DFT results

CsNaPH (#156), Ge_P center, 25% Ge doping by PBEsol (remark: doubtful: the cells may differ in a second way, such as a distortion that only some of them made, so their differences needn't come from the stated change) -> calculated energy of the lowest unoccupied state relative to the highest occupied state 0.000 eV
In4P2AsSb (#8), S_As center (site 2 of 2), 1 out of 4 by HSE06 -> calculated energy of the lowest unoccupied state relative to the highest occupied state 0.000 eV